Cd1 Mg2 O8 Sn5 (Pm)
functional: r²SCAN+D3(BJ)
volume per atom: 16.9 Å3/atom

ordered ScIn0.5Al0.5O3 (R3)
functional: HSE03
calculated direct band gap: 5.332 eV

Pt3Cu (Pmmm), at 7.5 GPa
functional: PBE
maximum first-shell Cu–neighbour separation r_max: 2.740 Å
volumetric change: -3.108 %

MnAu (Pm-3m)
functional: LDA
remark: not the ground state
magnetic moment: 1.96 Bohr magnetons per atom

4H-silicon carbide (P63mc), +1.2% shear deformation between [11-20] and [1-100]
functional: GFN1-xTB (tight binding)
calculated direct band gap: 3.095 eV
observed: unstrained SiC (cubic, F-43m): smallest direct gap 6.0 eV (300 K)

MgCdZn2O4 (Pmm2), -3% biaxial strain in the (100) plane
functional: r²SCAN
m_h* (harmonic average over directions): 0.773 m0

orthorhombic platinum silicide, under biaxial strain of +2% in the (001) plane, other dimensions fixed
functional: PBEsol
density of states N(E) averaged over approximately E_F ± 0.2 eV: 0.249 states/eV per atom

ordered InP0.5As0.5 (P-4m2)
functional: PBEsol
bulk modulus: 60 GPa

Ge2 Mo1 Si2 V1 (F222), cell parameters taken from TiMoGe2Si2
functional: AM05
calculated energy band gap: 0.00 eV

bismoclite (bismuth chloride oxide)
functional: PBE+D3(BJ)
electron effective mass m*: 0.38 m0

titanium orthosilicate (F-43m)
functional: r²SCAN
calculated direct band gap: 4.979 eV

As2 Be2 Ca1 (P-3m1), under uniaxial strain of +1% in the [0001] direction
functional: GW (G0W0 from PBEsol)
calculated direct band gap: 2.214 eV

Ge1 Sb2 Se1 Te3, 2D slab
functional: HSE06
remark: doubtful
conduction band minimum below the vacuum level: 4.03 eV

Ge4 Ti1 V1 (F222), uniaxial [010] strain of +3%, laterally clamped
functional: LDA
calculated energy band gap: 0.00 eV

Re1 Se1 Te1 (P-3m1)
functional: PBE+D3(BJ)
ΔE_f: 0.07 eV atom⁻¹

Nb2 Ru9 Ta1 (P-3m1), biaxially strained by -0.8% in the (10-10) plane
functional: PET-OMat-S (machine-learned potential)
volume per atom: 14.7 Å3/atom